DFT results

Ga2In3P3Sb2 in No. 22 | DFT-HSE06 | calculated band gap: 0.61 eV
(110) HfFe2F8 surface in No. 121, d_slab = 3.5 Å | DFT-HSE06 (remark: doubtful: the run may have ended in a false, metastable or unconverged electronic or spin state) | calculated band gap: 2.84 eV
Sr10TeSSe8 in Cmmm | DFT-PBEsol | calculated band gap: 1.97 eV
SnNi2Y2, slab cut parallel to the (100) plane, thickness t ≈ 7 Å (ordered-cell indices) | BEEF-vdW | calculated band gap: 0.00 eV
(010) Al3Ag4 surface in No. 8, d_slab = 4.4 Å | DFT-HSE06 | calculated band gap: 0.00 eV
Y2NiAl4Si2 in I4/mmm, (001) surface, 9.5 Å film | DFT-HSE06 | calculated band gap: 0.00 eV
(101) InAg2Sr2 surface in No. 127, d_slab = 9.4 Å | HISS | calculated band gap: 0.00 eV
K2NaGaH6 in Fm-3m | GW (G₀W₀@HSE06) | calculated band gap: 3.51 eV
RhPb2 in I4/mcm | DFT-PBEsol | calculated band gap: 0.00 eV; vs experimental value: band gap 0 eV (C16, a metal, no gap)
(001) Pt2YMg4 surface in No. 136, d_slab = 6.7 Å | DFT-HSE06 | calculated band gap: 0.00 eV
Hf3SiN in Cmcm, (110) surface, 9.6 Å film | r²SCAN+SOC | calculated band gap: 0.00 eV
PbCdSn2Se2S2 in C2/m | DFT-HSE06 | calculated band gap: 0.67 eV